Calculated properties

| Crystal | System | Functional | Remark | Energy of the transition state relative to the neutral passivated site alone and an electron at the conduction edge of Si0.75Ge0.25 [eV] |
|---|---|---|---|---|
| SiO<sub>2</sub> on pseudomorphic Si<sub>0.75</sub>Ge<sub>0.25</sub>(001) with the in-plane lattice constant of Si | Si dangling bond (backed by two Si and one Ge, a model of the Pb1 centre) near the interface, 1.0 Å into the Si0.75Ge0.25 from interface 1, total charge -1, reaction: Si-H → bare Si + H in a nearby bond | HSE06 | one path at one site in one model; this method missed its lab check | 2.87 |